amorphous HfO2 with 6.7 OH/nm², H2O adsorbed on a full inhibitor layer of butyl(dimethylamino)dimethylsilane (bound by SiMe2(nBu)(NMe2) + H* → SiC6H15* + C2H7N; 2.5 per nm²), 1.19 nm² of surface per supercell by transition-state theory on ωB97M-V//r2SCAN+rVV10 (remark: r2SCAN+rVV10 missed its lab check on layers' densities and losses; one patch of a glass that a learned potential made) -> Arrhenius activation energy of molecular desorption (250 °C) 0.98 eV, log10 of the rate constant of molecular desorption in s⁻¹ (150 °C) 5.2, log10 of the rate constant of molecular desorption in s⁻¹ (250 °C) 7.4, log10 of the rate constant of molecular desorption in s⁻¹ (350 °C) 8.9, log10 of the rate constant of molecular desorption in s⁻¹ (450 °C) 10.0
clean (110) facet of W, MoF6 adsorbed on a full inhibitor layer of butanethiol (bound by BuSH → C4H9S* + ½ H2; 6.1 per nm²), 1.48 nm² of surface per supercell by transition-state theory on rev-vdW-DF2//r2SCAN+rVV10 (remark: not checked against measurements; each molecule is taken to wait as the bound ion; the adsorbed precursor is ionized, so this holds only at about one per cell; with estimated vibrations) -> Arrhenius activation energy of molecular desorption (400 °C) 1.20 eV, log10 of the rate constant of molecular desorption in s⁻¹ (250 °C) 3.8, log10 of the rate constant of molecular desorption in s⁻¹ (400 °C) 6.4, log10 of the rate constant of molecular desorption in s⁻¹ (550 °C) 8.0
hydroxylated wurtzite ZnO(0001), with 5.6 bridging OH per nm², bis(ethylcyclopentadienyl)ruthenium adsorbed on a full inhibitor layer of aniline (bound by aniline + OH* → C6H6N* + H2O; 4.9 per nm²), less one molecule per cell,, 1.44 nm² cell by transition-state theory on r2SCAN+rVV10 (remark: not checked against measurements; the polar slab has an unscreened field; with estimated vibrations) -> Arrhenius activation energy of molecular desorption (250 °C) 0.62 eV, log10 of the prefactor of molecular desorption in s⁻¹ (250 °C) 18.2, log10 of the rate constant of molecular desorption in s⁻¹ (150 °C) 10.9, log10 of the rate constant of molecular desorption in s⁻¹ (250 °C) 12.3
amorphous Al2O3 with 7.2 OH per nm², Mo(CO)6 adsorbed on a full inhibitor layer of octylphosphonic acid (bound by OctPO3H2 → OctPO3H2*; 4.5 per nm²), less one molecule per cell,, 1.11 nm² cell by transition-state theory on r2SCAN+rVV10 (remark: not checked against measurements; one patch of a glass that a learned potential made; the reference layer relaxed to a lower form; the slab has a lower form; with estimated vibrations) -> Arrhenius activation energy of molecular desorption (250 °C) 0.49 eV, log10 of the prefactor of molecular desorption in s⁻¹ (250 °C) 16.4, log10 of the rate constant of molecular desorption in s⁻¹ (150 °C) 10.5, log10 of the rate constant of molecular desorption in s⁻¹ (250 °C) 11.7, log10 of the rate constant of molecular desorption in s⁻¹ (350 °C) 12.4